First-principles data

When initially bare AlN(10-10), after replacing 6.5 N per nm² by 3 F each (0.93 nm² cell) is calculated with r²SCAN+rVV10 (remark: a rebuilt layer, which a real surface needn't reach; from a provisional projection), the initial mean ICOHP of intact Al–N backbonds, surface Al later bonded to 1 added F is -5.86 eV and the mean ICOHP per intact Al–N back bond in the modified surface, surface Al carrying 1 added F is -6.03 eV.